{"formula": "freestanding (011)-oriented Hf₀.₅Zr₀.₅O₂ thin film 8 cation layers thick, cut from the ferroelectric orthorhombic Pca2_1 phase", "case": "polarization along the c axis, alternating Hf/Zr layers, coverage of 3 HCl per 37 Å² on each surface", "xc": "r2SCAN+rVV10", "remark": "not checked against measurements; includes the effect of the field from its faces' net charge; it may have no barrier to the lower form; only metastable", "excess energy per surface area (mean of both faces, relative to the crystal and free HCl at 0 K) [J/m²]": -0.055, "energy relative to the bulk monoclinic (P21/c) phase and free HCl at 0 K [meV per cation]": 22.7, "energy above the lowest structure found for this film [meV per cation]": 18}
{"formula": "Ti-Al compound TiAl", "sg": "P4/mmm", "case": "interstitial Cl atom, HCl and H₂ partial pressures of 1 bar each, compound formation neglected", "xc": "r2SCAN+rVV10 on rescaled r2SCAN geometries", "remark": "not checked against measurements; run without spin, though r2SCAN would give the crystal moments", "log10 of the solubility in Cl atoms per host atom (100 °C)": -44.5, "log10 of the solubility in Cl atoms per host atom (400 °C)": -27.1, "log10 of the solubility in Cl atoms per host atom (800 °C)": -18.9}
{"formula": "bare Ta(110)", "case": "C atom (in C14H17Ru; bonded to H, 2 C and Ru; one of 4 alike) of reacted Ru(EtCp)2 (split into C14H17Ru (on Ta) and H (on Ta)), coverage 0.81 per nm²", "xc": "RPBE ΔSCF on r2SCAN+rVV10 geometries", "remark": "its lab check passed, but had no case like this; other products may be lower; a charge-transfer final state, so the main line may lie higher", "core-level C 1s binding energy (from the Fermi level, calibrated to one measured line) [eV]": 284.54}
{"formula": "reaction Ir(MeCp)(chd)* → Ir(MeCp)* + chd* on Ir(211) precovered with 7.7 O per nm²", "case": "1.82 nm² cell, chd: 1,3-cyclohexadiene", "xc": "rev-vdW-DF2", "remark": "this method missed its lab check on clean surfaces' barriers; the barrier may be far too high, as the path may not begin at the reactant's lowest pose; any barrier to entering the layer is left out; DFT didn't follow the whole path", "energy of the transition state relative to the gas-phase reactant [eV]": -1.35}
{"formula": "amorphous oxide with a metal composition of In:Ga:Zn = 10:1:1", "case": "In atom (bonded to 5 O; to 6 O without the defect; 3.99 Å from the defect) at an O vacancy (charge +2; the missing O was bonded to 4 In; nearest metals In at 2.3 Å, In at 2.5 Å, In at 2.5 Å, In at 3.1 Å and In at 3.6 Å)", "xc": "r²SCAN", "remark": "not checked against measurements; a learned potential made the glass; without the cell's charged background, about 0.2 eV higher per unit of positive charge; with the core hole its sign may differ", "initial-state In 1s binding-energy shift (relative to its element's mean in the defect-free film) [eV]": 0.11, "initial-state In 1s binding-energy shift (relative to the same atom without the defect) [eV]": 0.09}
{"formula": "MgZnO2 (Pmc21) with Si on 3.12% of the Zn sites (6.6×10²⁰ cm⁻³)", "case": "ordered alloy, periodic array of neutral dopants, at the undoped r2SCAN lattice, no spin-orbit coupling", "xc": "TASK on r2SCAN geometries", "remark": "not checked against measurements", "Fermi level above the conduction band edge (undoped host with as many electrons in rigid bands) [eV]": 1.021, "density of states at the Fermi level (undoped host with as many electrons in rigid bands) [per eV per cm³]": 2.3e+21}
{"formula": "non-crystalline InGaZnO₄ with an adsorbate-free surface", "case": "reaction SiH(NMe2)3 → SiH(NMe2)2* + NMe2* (dissociative adsorption), A_cell = 1.16 nm²", "xc": "r2SCAN+rVV10", "remark": "not checked against measurements; includes a rearrangement of the surface; one patch of a glass that a learned potential made", "adsorption energy before reaction (negative if bound) [eV]": -2.86}
{"formula": "bare α-Al2O3(1-102)", "case": "O atom (bonded to H and C, and to Al of the surface) of intact adsorbed acetic acid, coverage 0.82 per nm²", "xc": "PBEsol ΔSCF on r2SCAN+rVV10 geometries", "remark": "not checked against measurements; at best metastable, as a reacted form is lower", "core-level O 1s binding-energy shift (relative to O bonded to H and C in gaseous AcOH) [eV]": -1.57}
{"formula": "rutile SnO₂", "case": "Pd dopant on a Sn site, charge -1, spin 1/2, about C2h symmetry, nucleus: O with 1 Pd at 2.04 Å and 2 Sn at 2.05 Å, 2.04 Å from the atom with the most spin, mean of 2 alike", "xc": "DD-PBE0 on HSE06 geometries", "isotropic ¹⁷O hyperfine coupling a [MHz]": -20.9, "axial ¹⁷O hyperfine coupling b (A∥ = a + 2b) [MHz]": -3.43, "quadrupole coupling eQVzz/h of ¹⁷O [MHz]": 8.02, "net spin on the atom (in its Voronoi cell) [electrons]": 0.017}
{"formula": "clean GaSb(110)", "case": "reaction PH2C(CH3)3(g) → PHC(CH3)3* + H* (dissociative adsorption; PHC(CH3)3 goes to the Ga atom and H to the Sb atom) at two bonded surface atoms (bare Ga and bare Sb), 1.58 nm² cell", "xc": "transition-state theory on rev-vdW-DF2//r2SCAN+rVV10", "remark": "r2SCAN+rVV10 missed its lab check on barriers", "log10 of the rate constant of crossing the barrier in s⁻¹ (from the adsorbed state, 400 °C)": 2.5, "log10 of the rate constant of crossing the barrier in s⁻¹ (from the adsorbed state, 550 °C)": 4.4, "log10 of the rate constant of crossing the barrier in s⁻¹ (from the adsorbed state, 700 °C)": 5.8}
{"formula": "GaAs", "sg": "F-43m", "case": "Al on Ga's site at the As core of the 30° Shockley partial, Burgers vector 1/6⟨112⟩, line along ⟨110⟩, glide plane (111), core structure: glide set, with its core atoms paired along the line, one defect per 16.0 Å of line", "xc": "r²SCAN", "remark": "this method missed its lab check in Si", "binding energy to the dislocation (positive if they attract, Fermi level 0.1 eV above the valence band) [eV]": 0.02, "binding energy to the dislocation (positive if they attract, Fermi level 0.65 eV above the valence band) [eV]": 0.03}
{"formula": "reaction 9 Cu(acac)2(g) + 22 Al(CH3)3(g) → Cu9Al4(s) + 18 Al(acac)(CH3)2(g) + 30 CH3(g)", "case": "acac: acetylacetonate", "xc": "ωB97M-V with measured sublimation enthalpies and rev-vdW-DF2's formation energy of the solid", "remark": "this method missed its lab check", "reaction enthalpy at 298 K [eV]": 3.53}
{"formula": "titanium silicide TiSi₂", "sg": "P6₂22", "case": "C40 phase, under uniaxial tensile stress along [21̄1̄0]", "xc": "r²SCAN", "true tensile stress (at 1% tensile strain) [GPa]": 3.15, "true tensile stress (at 2.5% tensile strain) [GPa]": 7.47, "true tensile stress (at 5% tensile strain) [GPa]": 13.7, "true tensile stress (at 7.5% tensile strain) [GPa]": 18.5, "true tensile stress (at 10% tensile strain) [GPa]": 22.1, "true tensile stress (at 12.5% tensile strain) [GPa]": 24.3}
{"formula": "monoclinic HfO₂", "sg": "P2₁/c", "case": "O monovacancy next to a Ti dopant on a Hf site, at the O site with 3 Hf neighbors (average distance 2.08 Å), spin moment 1 μB in the +1 charge state and 2 μB in the 0 charge state", "xc": "r²SCAN", "remark": "the spin is unsure; such barriers missed their lab check, and real ones can be far lower", "Marcus capture barrier (electron capture at charge +1) [eV]": 0.02}
{"formula": "the reaction N2H4* → NH2NH* + H* on Mo(110) precovered with 1.8 CH2CHCHCH2 per nm²", "case": "1.12 nm² cell", "xc": "harmonic transition-state theory on RPBE//rev-vdW-DF2", "remark": "the layer has a lower arrangement that the search missed", "log10 of the forward rate constant in s⁻¹ (200 °C)": 9.5, "log10 of the forward rate constant in s⁻¹ (300 °C)": 10.2, "log10 of the forward rate constant in s⁻¹ (400 °C)": 10.6, "log10 of the backward rate constant in s⁻¹ (300 °C, per site at unit coverages)": -0.7}
{"formula": "B-Ta₂O₅", "case": "Ti dopant on a Ta site", "xc": "r2SCAN with HSE06 band edges", "remark": "this method missed its lab check on levels", "zero phonon line (electron capture at charge 0) [eV]": 3.90, "relaxation energy (electron capture at charge 0) [eV]": 1.14, "mean phonon energy (electron capture at charge 0) [meV]": 54, "lower bound on the Huang Rhys factor (electron capture at charge 0)": 21.1, "classical barrier to nonradiative capture (electron capture at charge 0) [eV]": 1.67, "emission width at 300 K (electron capture at charge 0) [eV]": 0.66}